Calculated properties

- Hf$_5$TiCN$_5$ (Pm, No. 6), neutral V$_{N}$ center (site 1 of 5), 24-site supercell: DFT-PBEsol D(E) averaged from about 0.4 eV below to about 0.4 eV above E$_F$ 0.320 states/eV per atom